First-principles data

At the r²SCAN level, CaInGaF₆ in P312, #149 shows a me* in the ab plane of 0.73 m_e and an electron effective mass along [001] of 0.56 m_e. At the r²SCAN level, CuGaF₆ in R-3, #148 shows a me* in the ab plane of 15 m_e. At the r2SCAN+rVV10 level, Rb3Np2PuSe6 in C2/m shows an electron effective mass along a direction 7° from [100] of 5.8 m_e, an electron effective mass along the b axis of 17 m_e and an electron effective mass at 7° from the normal to the ab plane of 38 m_e. According to r²SCAN, TlMnIO6 in P312 has a me* in the ab plane of 1.8 m_e and an electron effective mass along [001] of 5.2 m_e. According to r²SCAN, BiMg₂O₂(PO₄) in Pnma, #62 has an electron effective mass along the b axis of 0.48 m_e, an electron effective mass along [001] of 0.94 m_e and an effective electron mass in the a direction of 47 m_e. At the r2SCAN+rVV10 level, K₂PI₅ in I4mm, #107 shows a me* in the ab plane of 0.39 m_e and an electron effective mass along [001] of 1.2 m_e. According to r2SCAN+U, ZnIn₂CrO₆ in P1, #1 has a me* at 8° from b of 3.1 m_e, an effective mass of electrons at an angle of 4° to [111] of 13 m_e and an effective mass of electrons at an angle of 11° to [10−1] of 23 m_e. At the r²SCAN level, NaCaVO₄ in Cmcm, #63 shows an electron effective mass along [001] of 3.6 m_e, an effective electron mass in the a direction of 4.7 m_e and an electron effective mass along the b axis of 4.7 m_e. According to r²SCAN, Ac₃CrN₅ in I4/mcm, #140 has a me* in the ab plane of 0.69 m_e and an electron effective mass along [001] of 5.3 m_e. According to r²SCAN, Li₂Cd₂TeO₆ in C2/m, #12 has an electron effective mass along the b axis of 0.34 m_e, an electron effective mass along a direction 7° from [100] of 0.36 m_e and an electron effective mass at 7° from the normal to the ab plane of 0.51 m_e. At the r2SCAN+rVV10 level, BaZnOTe in P3m1, #156 shows a me* in the ab plane of 0.16 m_e and an electron effective mass along [001] of 0.76 m_e. At the r2SCAN+U level, MnAl2TeO8 in Cmmm shows an electron effective mass along [001] of 2.6 m_e, an electron effective mass along the b axis of 4.5 m_e and an effective electron mass in the a direction of 13 m_e. At the r2SCAN+U level, NiAl₂O₄ in Cm, #8 shows an electron effective mass along the b axis of 6.3 m_e. According to r2SCAN+rVV10, C₆H₈O₃ in P2₁/c, #14 has an electron effective mass along the b axis of 2.0 m_e and an electron effective mass at 5° from the c axis of 7.3 m_e. According to r2SCAN+rVV10, CsTlGeOS2 in C2/m has an electron effective mass along a direction 3° from [100] of 0.41 m_e, an electron effective mass at 3° from the normal to the ab plane of 0.93 m_e and an electron effective mass along the b axis of 2.6 m_e. At the r²SCAN level, LiCa₂YSe₄ in P2/m, #10 shows an electron effective mass along the b axis of 0.29 m_e, an electron effective mass along [101] of 0.32 m_e and an electron effective mass along [10−1] of 4.0 m_e. According to r²SCAN, SrBi₁₅Ti₁₂O₄₈ in P1, #1 has an effective mass of electrons at an angle of 4° to [1−10] of 1.7 m_e and an electron effective mass along a direction 23° from [100] of 5.1 m_e. At the r²SCAN level, ScHSe in P-6m2, #187 shows a me* in the ab plane of 0.69 m_e and an electron effective mass along [001] of 2.3 m_e. According to r2SCAN+U, CoIrF₆ in R-3, #148 has a me* in the ab plane of 18 m_e and an electron effective mass along [001] of 14 m_e. At the r2SCAN+U level, KNa₂VF₆ in P2₁/c, #14 shows an electron effective mass along a direction 3° from [100] of 29 m_e. According to r2SCAN+U, Li3Co9O16 in P1 has an effective electron mass at 4° to the a* axis of 13 m_e and an electron effective mass at 3° from the c axis of 43 m_e. At the r²SCAN level, double perovskite La₂ZnIrO₆ shows an electron effective mass at 13° from the c axis of 1.6 m_e, an effective electron mass at 13° to the a* axis of 4.4 m_e and an electron effective mass along the b axis of 9.5 m_e. At the r²SCAN level, Ca3ScRhO6 in R-3c shows a me* in the ab plane of 6.6 m_e and an electron effective mass along [001] of 4.6 m_e. When ZnS (wurtzite, P63mc) is measured, the electron mass is 0.28 m_e (in the basal plane) and the electron mass is 0.28 m_e (along c). At the r²SCAN level, ZnS in P3m1, #156 shows a me* in the ab plane of 0.21 m_e and an electron effective mass along [001] of 0.29 m_e.